Calculations on fluorite PtAl2(110) roughened by 0.5 monolayer of its own atoms on random lattice sites (mean of 2 samples, 148 Å² surface cell) with LAK + Boltzmann transport (remark: the same calculation in r2SCAN missed its lab check on pure metals) yield a fraction of drift momentum lost in surface scattering, 1 - p (0 if specular) of 0.737, a direction-averaged (ρ − ρ_bulk)·d per surface of a thick film of 10.73 μΩ cm nm, a dρ/d(1/t) per surface in the thick-film limit, J ∥ [11̄0] of 9.51 μΩ cm nm and a dρ/d(1/t) per surface in the thick-film limit, J ∥ [001] of 11.95 μΩ cm nm.